Computed values

hexagonal La3BeScS7 [P6_3] / r2SCAN / Pugh ratio (K/G) 1.76 / longitudinal wave velocity 4.91 km/s / v_t 2.79 km/s / mean sound velocity v_m 3.10 km/s / Debye characteristic temperature 324 K / minimum phonon thermal conductivity 0.72 W/mK
orthorhombic RbCdCrF6 [Imma] / r2SCAN+U shifted to the HSE06 gap / direct absorption onset at α = 1 μm⁻¹ 6.17 eV / calculated onset energy in excess of the band gap E_g 1.07 eV / direct absorption onset at α = 10 μm⁻¹ 7.76 eV / α at 589 nm (direct transitions only) 0.00 per μm / limiting efficiency of a 0.5-micrometre-thick solar cell based on the direct absorption spectrum 0.0 %
Ir9In5B4 [P-62m] / r2SCAN / Drude plasma frequency 3.68 eV / root mean square (RMS) electron velocity on the Fermi surface 5.06 ×10⁵ m/s / ρ_0 × λ 19.5 ×10⁻¹⁶ Ω m² / minimum plasma frequency 3.56 eV / highest plasma frequency ω_p in any direction 3.91 eV / figure of merit ρλ along the optimal transport axis 17.8 ×10⁻¹⁶ Ω m²
monoclinic Sr2ErNpN4 [P2/m] / r2SCAN / separation of the two highest valence bands in the VBM spin channel 0.74 eV